Computed values

SiH$_{2}$I_ad on the Si termination of tetragonal WSi$_{2}$(112) already bearing I adatoms at an areal density of 5.6 nm⁻², 1.24 nm² cell by rev-vdW-DF2 (remark: the surface itself rearranges; the layer rearranges into a higher form than its reference, and a lower one may exist; an adsorbed state may be short-lived; the layer has a lower arrangement that the search missed; may include a further rebuilding of the surface) → shortest bond from adsorbate Si to surface Si 2.40 Å, Si-H bond length within the adsorbate 1.49 Å, Si-I bond length within the adsorbate 2.48 Å
SiH$_{3}$SiHSiH$_{3}$ on the Si-terminated (112) surface of tetragonal MoSi$_{2}$ bearing 2.4 (CH$_{3}$)$_{3}$CN species per nm², 1.65 nm² cell by rev-vdW-DF2 (remark: the layer rearranges into a higher form than its reference, and a lower one may exist) → shortest bond from adsorbate Si to surface Si 2.38 Å, longest Si-H bond length within the adsorbate 1.50 Å, Si-Si bond length within the adsorbate 2.36 Å
Si$_{3}$H$_{8}$ on Ru/Si-terminated RuSi(110) (CsCl type) with 7.2 Cl/nm² precoverage, 0.97 nm² cell by rev-vdW-DF2 (remark: the surface itself rearranges; the layer rearranges into a higher form than its reference, and a lower one may exist; it may split as it lands) → shortest bond from adsorbate Si to surface Si 2.41 Å, shortest bond from adsorbate Si to surface Ru 2.48 Å, shortest bond from adsorbate H to surface Ru 1.68 Å, longest Si-H bond length within the adsorbate 1.80 Å, longest Si-Si bond length within the adsorbate 2.62 Å